First-principles data

| crystal | system | method | remark | ionization potential [eV] |
|---|---|---|---|---|
| Sb2Te3 | sheet, -1% biaxial strain in its plane | LDA | - | 4.98 |
| SnSe | sheet, +1% biaxial strain in its plane | HSE03 | doubtful: the k-points may have missed a band edge, or a crossing of bands | 4.48 |
| ordered MoSe₀.₅Te₁.₅ | nanosheet | RPBE | doubtful | 4.72 |
| ordered W₀.₅Mo₀.₅S₂ | nanosheet, ε_biax = +1.5% in plane | HSEsol | - | 6.26 |
| GaSe | sheet | PBEsol | - | 5.88 |
| CdPb₅O₆ | nanosheet, uniaxial strain of +1% in the sheet plane, transverse to the shortest primitive vector | revPBE | - | 4.18 |
| WMoS3Se | sheet, -1.6% uniaxial strain in its plane, at right angles to a shortest lattice vector | PBE0@PBE | doubtful | 6.42 |
| ordered Hf₀.₅Ti₀.₅STe₀.₂₅Se₀.₇₅ | nanosheet | revPBE | doubtful | 5.32 |
| PbO | sheet | AM05 | - | 4.18 |
| Hf3ZrSe8 | sheet, +6% uniaxial strain along a shortest lattice vector, other dimensions held | r2SCAN | - | 6.04 |
| aluminum chloride (AlCl₃) | nanosheet, ε_biax = +1% in plane | PBE0@PBE | - | 9.36 |
| magnesium oxide (MgO) | nanosheet | WC | - | 4.62 |